{"formula": "an O vacancy near the interface of orthorhombic Hf0.5Zr0.5O2(100) on amorphous Al2O3", "case": "3.4 Å into the amorphous Al2O3 from interface 1, at a site bonded to 3 Al", "xc": "HSE06 hybrid DFT", "remark": "one site in one model; the defect moves or rebonds away from this site; a lower structure may be missing; this method missed its lab check; includes rebonding", "ΔQ = (Σ mi ΔR_i²)^½ between charge states +2 and 0 [amu^½ Å]": 10.8}
{"formula": "bare p(2×2) buckled-dimer (100) surface of germanium modified by adding 3.1 oxygen atoms per square nanometer", "case": "recoil ejection of Ge from the surface, kick along the outward normal to the Ge atom, which has 1 Ge-Ge and 3 Ge-O bonds to the surface and is outermost, 1.28 nm² cell at 0 K", "xc": "r2SCAN meta-GGA", "length of its Ge-Ge bond to the surface (before the kick) [Å]": 2.99, "⟨d(Ge-O)⟩ to the surface before the kick [Å]": 1.98, "mean Bader charge on the bonded O neighbors before the kick [e]": -1.22}
{"formula": "monoclinic zirconium oxide", "sg": "P2₁/c, no. 14", "case": "pair made of substitutional Cl on the O site and substitutional La on the Zr site, charge +1, spin 1/2, on the O site with 3 Zr at a mean 2.09 Å, about C1 symmetry, nucleus: La with 6 O at 2.25 to 2.46 Å and 1 Cl at 2.84 Å, part of the defect, 3.75 Å from the atom with the most spin", "xc": "HSE06 hybrid DFT", "remark": "this charge is never the stable one; the isotropic part lacks core polarization", "principal ¹³⁹La hyperfine coupling of smallest magnitude [MHz]": -0.35, "¹³⁹La A-tensor principal component (intermediate in magnitude) [MHz]": -0.88, "principal ¹³⁹La hyperfine coupling of largest magnitude [MHz]": -1.52}
{"formula": "non-crystalline Ga₂O₃", "case": "Ga atom (bonded to 4 O; 2.94 Å from the defect) at an O vacancy holding two H (charge +2; as one H on metal and a hydroxyl; the missing O was bonded to 3 Ga; nearest metals Ga at 1.8 Å, Ga at 1.9 Å, Ga at 2.3 Å, Ga at 3.0 Å and Ga at 3.7 Å)", "xc": "LAK on r2SCAN geometries", "remark": "such values missed their lab check; a learned potential made the glass", "quadrupole interaction constant C_Q of the ⁷¹Ga nucleus [MHz]": -12.7}
{"formula": "a-Al₂O₃-coated a-In₃GaZn₂O₈", "case": "In atom (bonded to 5 O at 2.07 to 2.44 Å; 5.2 Å from the defect's centre; 0.6 Å into the amorphous Al2O3 from the interface) at an O vacancy with added H (charge +3; 0.9 Å into the amorphous In3GaZn2O8 from the interface) in a stack", "xc": "HSE06 hybrid DFT", "remark": "one small model of the interface; includes a wider rearrangement of the stack; atoms move off their sites; the passivant doesn't stay bonded at the defect", "q_In (IAO, ground state) [e]": 1.33}
{"formula": "zinc blende boron phosphide", "sg": "F-43m, no. 216", "case": "interstitial Pt", "xc": "G0W0@r2SCAN + r2SCAN relaxation energies", "remark": "a lower state may be missing; spin-orbit coupling matters here, and is left out; less sure for a partly filled d or f shell; not converged with the cell's size; not checked against measurements", "(1+/0) charge transition level above the VBM [eV]": 0.49}
{"formula": "near-interface Si-O bond (regular, non-defective) in SiO₂ on polar-face GaN", "case": "1.3 Å into the amorphous SiO2 from interface 1, the Ga face, (0001), of GaN against SiO2, total charge 0, reaction: Si-O + NH3 → Si-NH2 + H-O", "xc": "HISS", "remark": "one path at one site in one model; not checked against measurements", "ΔETS vs. neutral site + NH₃(g) [eV]": 2.07, "final-state energy relative to the isolated neutral site and gas-phase NH₃ [eV]": -1.15}
{"formula": "amorphous Ga-Zn oxide (Ga:Zn = 1:5)", "case": "Ga atom (bonded to 4 O; 3.69 Å from the defect) at an O vacancy holding two H (charge 0; as two H on metals; the missing O was bonded to 1 Ga and 3 Zn; nearest metals Zn at 1.6 Å, Ga at 2.0 Å, Zn at 2.2 Å, Zn at 2.3 Å and Ga at 3.3 Å)", "xc": "HSE06 on r2SCAN geometries", "remark": "such values missed their lab check; a learned potential made the glass", "quadrupole interaction constant C_Q of the ⁷¹Ga nucleus [MHz]": 16.8}
{"formula": "amorphous InGaZnO4", "case": "O atom (bonded to 2 In and 2 Ga; 2.86 Å from the defect) (the higher in shift of 2 such) at an O vacancy with one H 3.5 Å away (charge -1; as H on metal; the missing O was bonded to 3 In and 1 Zn; the metals nearest to the vacant site are Zn at 1.5 Å, Zn at 1.7 Å, Zn at 1.8 Å, Zn at 2.4 Å and Zn at 3.2 Å)", "xc": "r2SCAN meta-GGA", "remark": "not checked against measurements; a learned potential made the glass; metals trap two of the electrons, and in HSE06 such forms are almost never as stable as charge +1; includes a lasting rearrangement of the glass; without the cell's charged background, about 0.2 eV higher per unit of positive charge; with the core hole its sign may differ", "initial-state ΔBE(O 1s) vs. the O mean in the defect-free film [eV]": 0.36, "defect-induced initial-state shift in the O 1s binding energy of the same atom [eV]": 0.24}
{"formula": "Sc-terminated ScSi(010) with subsurface interstitial S", "case": "axes c < a < b, 1.7 S atoms/nm², most stable site 2.15 to 4.3 Å deep", "xc": "rev-vdW-DF2", "remark": "metastable, as a structure with a displaced host atom lies over 1 eV lower", "vertical position of S above the clean surface's outermost atoms [Å]": -3.33, "S–Sc nearest-neighbour distance [Å]": 2.35, "S–Si nearest-neighbour distance [Å]": 2.43, "net charge on sulfur (Bader partitioning) [e]": -1.42}
{"formula": "bond-breaking step CH₃CH(CH₃)OH* → CH₃CH(CH₃)O* + hydrogen adatom on ruthenium (0001) with a preadsorbed CH₃ density of 5.9 nm⁻²", "case": "1.02 nm² cell", "xc": "optB88-vdW//rev-vdW-DF2", "remark": "the same calculation in rev-vdW-DF2 missed its lab check on clean surfaces' barriers; any barrier to entering the layer is left out", "saddle-point energy with respect to the gaseous reactant [eV]": -0.23}
{"formula": "trigonal yttrium oxyfluoride", "case": "substitutional P on the O site, with the pure elements as reservoirs", "xc": "HSE06 hybrid DFT", "remark": "an unsure finite-size correction; not checked against measurements", "E_f(q = +7, EF = E_VBM) [eV]": -12.30}
{"formula": "reaction Si₃H₈* → SiH₃SiH₂SiH₂* + H* on Ni-terminated δ-Ni₂Si(100) (axes b < a < c) precovered with 2.9 PF₃ per nm²", "case": "1.05 nm² cell", "xc": "rev-vdW-DF2", "remark": "this method missed its lab check on clean surfaces' barriers; the layer rearranges into a higher form than its reference, and a lower one may exist", "saddle-point energy with respect to the gaseous reactant [eV]": -3.00, "difference in gas-referenced transition-state energy between the covered and clean surfaces (covered − clean) [eV]": 0.47}
{"formula": "layered hexagonal phase of AlN containing calcium at 8.33% and titanium at 8.33% of the cation sites, constrained to stay flat", "case": "clamped to the wurtzite phase's (0001) plane at -1% biaxial strain, one quasi-random Al40Ca4Ti4N48 cell", "xc": "r2SCAN+rVV10", "remark": "not checked against measurements", "energy relative to the wz film [meV per formula unit]": 442.8}
{"formula": "Hf-doped GaAs (F-43m, 6.25% of Ga sites substituted, 1.4×10²¹ cm⁻³)", "case": "periodic array of neutral dopants, at the undoped r2SCAN lattice, no spin-orbit coupling", "xc": "TASK on r2SCAN geometries", "remark": "not checked against measurements", "calculated mean position of the majority-spin Hf d level in the band gap with respect to the valence band top [eV]": 1.73, "calculated onset of the majority-spin Hf d-derived gap states above the VBM [eV]": 1.49, "calculated top of the majority-spin Hf d level in the gap above the valence band edge [eV]": 1.90, "occupation of the in-gap Hf d level in the majority-spin channel [%]": 49, "percentage of the majority-spin Hf d level in the gap residing on Hf [%]": 64}
{"formula": "metathesis reaction Mo(CH₂CHCH₂)₄ + Al(CH₃)₃ → Mo(CH₂CHCH₂)₃(CH₃) + Al(CH₂CHCH₂)(CH₃)₂ in the gas phase", "xc": "ωB97M-V//ωB97X-D3(BJ)", "remark": "not checked against measurements", "ΔrH(298 K) [kJ/mol]": 73.7, "Gibbs free energy of reaction at 100 °C and 1 bar [kJ/mol]": 57.6, "Gibbs free energy of reaction at 200 °C and 1 bar [kJ/mol]": 52.8, "Gibbs free energy of reaction at 300 °C and 1 bar [kJ/mol]": 47.8, "Gibbs free energy of reaction at 400 °C and 1 bar [kJ/mol]": 42.7}
{"formula": "SiCl₂-elimination step cyclo[C(CH₃)(SiCl₂)CHCHCHCH]* → (MeCp)* + SiCl₂* on an Si-terminated HfSi(210) slab (cell axes ordered b < c < a)", "xc": "harmonic transition-state theory on RPBE//rev-vdW-DF2", "log10 of the forward rate coefficient in s⁻¹ at 200 °C": 12.9, "log10 of the forward rate coefficient in s⁻¹ at 300 °C": 13.1, "log10 of the forward rate coefficient in s⁻¹ at 400 °C": 13.1, "log10 of the backward rate constant in site⁻¹ s⁻¹ at 300 °C and unit coverages": 5.3}
{"formula": "monoclinic HfO2", "sg": "P21/c", "case": "Lu on Hf's site next to W on Hf's site, in its lowest form at each charge", "xc": "HSE06 hybrid DFT", "remark": "the supercell may bias an open shell's anisotropy; not checked against measurements", "biaxial strain coefficient of the formation energy, (001) plane, tensile strain positive, charge state q = 0 [meV/%]": 2, "strain coefficient of the formation energy for uniaxial stress along [100], tension positive, charge state q = 0 [meV/%]": -3}
{"formula": "bixbyite In2O3", "sg": "Ia-3", "case": "Re on In's site, on the In site with 6 O neighbours at a mean 2.19 Å, net spin 1 μB at charge +3 and 2 μB at charge +2", "xc": "DD-r2SCAN", "remark": "such values missed their lab check", "relaxation energy in charge state +3, from the equilibrium geometry of charge state +2 [eV]": 1.04, "electron–phonon coupling strength (Huang–Rhys factor) in charge state +3, from the geometry of charge state +2": 24, "effective phonon energy ħΩ in charge state +3, along the +3/+2 configuration coordinate [meV]": 40, "relaxation energy in charge state +2, from the equilibrium geometry of charge state +3 [eV]": 1.10, "electron–phonon coupling strength (Huang–Rhys factor) in charge state +2, from the geometry of charge state +3": 26, "effective phonon energy ħΩ in charge state +2, along the +3/+2 configuration coordinate [meV]": 38}
{"formula": "amorphous In-Ga-Zn-O (In:Ga:Zn = 1:3:2)", "case": "O atom (bonded to 1 In, 1 Ga and 2 Zn; 2.85 Å from the defect) at an O vacancy holding two H (charge +2; as one H on metal and a hydroxyl; the missing O was bonded to 1 Ga and 3 Zn; nearest metals Zn at 1.8 Å, Zn at 1.9 Å, Ga at 2.2 Å, Zn at 2.9 Å and Ga at 3.3 Å)", "xc": "r2SCAN meta-GGA", "remark": "such values missed their lab check; a learned potential made the glass", "nuclear quadrupole coupling constant C_Q of ¹⁷O [MHz]": -1.48, "quadrupole asymmetry parameter η": 0.40}
{"formula": "bare AlAs (001) slab with a c(4×4)β surface reconstruction", "case": "reaction Ga(CH3)3(g) → Ga(CH3)2* + CH3* (dissociative adsorption) at the two atoms of one dimer (bare As and bare As), the dimer is the middle one of its block, 1.28 nm² cell", "xc": "r2SCAN+rVV10", "remark": "this method missed its lab check on barriers; a lower path may exist", "surface reaction barrier from the adsorbed reactant, E_act [eV]": 1.37, "ETS relative to separated reactants [eV]": 0.76, "backward reaction barrier [eV]": 1.94, "ΔE‡_overall, largest rise from any state to a subsequent one [eV]": 1.37}
{"formula": "initially bare wurtzite ZnO(10-10), then modified (O replaced by 2 Cl: 1.5 per nm²)", "case": "recoil ejection of ZnCl from the surface, kick along the outward normal to the group ZnCl as a whole with ligands that it shared with its neighbours, which has 2 Zn-O, 1 Zn-Cl and 2 Cl-Zn bonds to the surface and whose Zn lies 2.85 Å below the highest atom, 1.34 nm² cell at 0 K, one trajectory after a recoil of 6.541 eV, the departing fragment being the kicked atoms with any ligands that hung on them, less any that have broken away", "xc": "r2SCAN molecular dynamics", "E⊥ of the departing fragment at 165.17 fs [eV]": 0.90, "E⊥ of the departing fragment at 207.17 fs [eV]": 0.59, "E⊥ of the departing fragment at 264.17 fs [eV]": 0.25}
{"formula": "beta-silicon nitride", "sg": "P6₃/m, no. 176", "case": "interstitial C, charge -2, no free-carrier scattering, 1e20 defects/cm³, averaged over directions", "xc": "PBEsol (partly with r2SCAN force constants) + T-matrix and Boltzmann transport", "remark": "the same calculation in r2SCAN missed its lab check on dopants that give free carriers; the defect's scattering is probably a little low; this method makes the pure crystal's conductivity far too high", "κL at 200 K [W m-1 K-1]": 101, "κL at 400 K [W m-1 K-1]": 59.0, "κL at 600 K [W m-1 K-1]": 42.7}
{"formula": "F at the Σ7 (321)[-111] symmetric tilt grain boundary in fcc Cu", "case": "one solute atom per 0.96 nm²", "xc": "RPBE", "remark": "only its sign in r2SCAN was checked against measurements", "Rice-Wang ΔW_sep per solute, most favorable free-surface site on either side of the fracture (< 0 embrittling) [eV]": -1.70}